LaPdSi [P$\bar{6}$m2]; DFT (r2SCAN); mass per unit volume 6.709 g/cm3; average nearest-neighbor distance ⟨d$_{NN}$⟩ 2.722 angstrom; unit cell dimension a 4.236 angstrom; unit cell dimension c 4.355 angstrom; Si-site bond length averaged over the 3 nearest neighbours 2.445 angstrom
Hf$_{2}$PtSe$_{6}$ [P$\bar{3}$m1]; r2SCAN+D3(BJ); mass per unit volume 7.885 g/cm3; average nearest-neighbor distance ⟨d$_{NN}$⟩ 2.614 angstrom; unit cell dimension a 3.733 angstrom; unit cell dimension c 17.91 angstrom; Se-site bond length averaged over the 3 nearest neighbours 2.614 angstrom
TaAl$_{2}$W$_{6}$Ti$_{3}$ [Imm2]; DFT (r2SCAN); mass per unit volume 12.80 g/cm3; average nearest-neighbor distance ⟨d$_{NN}$⟩ 2.665 angstrom; unit cell dimension a 4.454 angstrom; unit-cell parameter b 9.847 angstrom; unit cell dimension c 8.764 angstrom; avg. distance from Ta to its 14 NNs 2.947 angstrom
In$_{4}$NSb$_{3}$ [R3m]; DFT (r2SCAN); mass per unit volume 5.797 g/cm3; average nearest-neighbor distance ⟨d$_{NN}$⟩ 2.586 angstrom; unit cell dimension a 4.375 angstrom; unit cell dimension c 43.48 angstrom; N-site bond length averaged over the 4 nearest neighbours 2.459 angstrom